Simulation summary

| compound | space group | system | theory | remark | specific surface energy [J/m^2] |
|---|---|---|---|---|---|
| LaRhPF | P4/nmm | (101) surface, 10.7 Å film | SG4 | doubtful: it includes the strain energy of another functional's geometry | 1.14 |
| MgCN2 | R-3m | (11-20) surface, 9.8 Å film | BLYP | doubtful: it includes the strain energy of another functional's geometry | 0.52 |
| Ni2Si(1 0 0) | P4/nmm | film thickness 11.9 Å | MACE-MPA-0 (machine-learned potential) | - | 1.84 |
| PdCs2Te2(0 1 0) | Immm | film thickness 12.3 Å | r2SCAN+SOC | doubtful: it includes the strain energy of another functional's geometry | 0.36 |
| B1 SrS(1 1 0) | - | film thickness 6.3 Å | r2SCAN | - | 0.99 |
| Al5As2Sb3(11-20) | R3m | film thickness 6.3 Å | PET-OMAD-S (machine-learned potential) | - | 0.64 |
| SnPt2SrAs(0 1 0) | P21/m | film thickness 8.9 Å | PET-OMAD-S (machine-learned potential) | - | 0.69 |
| Cd2SnGeAs4 | I-4 | (100) surface, 15.1 Å film | PET-OMAD-S (machine-learned potential) | - | 0.56 |
| ZnTi6As2(10-10) | P-62m | film thickness 11.9 Å | SCAN+rVV10 | doubtful: it includes the strain energy of another functional's geometry | 2.22 |
| SrAu2ZnSn | I-4m2 | (100) surface, 11.0 Å film | HISS | doubtful: it includes the strain energy of another functional's geometry | 0.83 |
| Pt2FeZr5(1 0 0) | Pbam | film thickness 7.2 Å | PET-OMat-S (machine-learned potential) | - | 1.27 |
| Zr4GeSi(1 0 1) | P4/mcc | film thickness 6.2 Å | PBEsol | - | 2.12 |
| Al3RhRu2(1 1 0) | P4/mmm | film thickness 4.2 Å | r2SCAN+D3(BJ) | - | 2.87 |
| GaIn3ScN5(1 0 0) | Imm2 | film thickness 5.2 Å | MACE-MPA-0 (machine-learned potential) | doubtful: the cells may differ in a second way, such as a distortion that only some of them made, so their differences needn't come from the stated change | 1.33 |
| Mo4VGe3(1 0 1) | I4/mcm | film thickness 4.3 Å | r2SCAN | - | 1.70 |
| PtNi5 | P4/mmm | (110) surface, 3.6 Å film | MEAM (force field) | - | 1.90 |
| Cu2O(1 0 0) | Cmcm | film thickness 7.4 Å | r2SCAN | - | 0.51 |
| K3Cl2I | P-3m1 | (11-20) surface, 4.6 Å film | r2SCAN+D3(BJ) | - | 0.28 |
| IrSi(1 0 0) | P21/c | film thickness 8.4 Å | PBEsol | - | 1.85 |
| CuSc2Ge2(0 1 0) | C2/m | film thickness 8.1 Å | MACE-MPA-0 (machine-learned potential) | - | 1.41 |
| Ni2PdPt2Fe5(1 1 0) | Pmmm | film thickness 6.4 Å | PET-OMat-S (machine-learned potential) | - | 1.82 |
| CaBa2F6(0 1 0) | Immm | film thickness 11.9 Å | r2SCAN+SOC | doubtful: it includes the strain energy of another functional's geometry | 1.32 |
| Ga4Ba9(0 0 1) | I4/m | film thickness 8.4 Å | MACE-MPA-0 (machine-learned potential) | - | 0.29 |
| VLaOSe2(0 1 0) | C2/m | film thickness 3.9 Å | HSE06 | doubtful: it includes the strain energy of another functional's geometry | 0.43 |